Computed values

Within HSE06+D3(BJ), Zr3PtS4Se4 (space group No. 156) is found to have a hole mass (harmonic mean over directions) of 0.548 m_e.
LaScSe3 (space group No. 62) was studied in r2SCAN meta-GGA, where its hole mass (harmonic mean over directions) equals 0.381 m_e.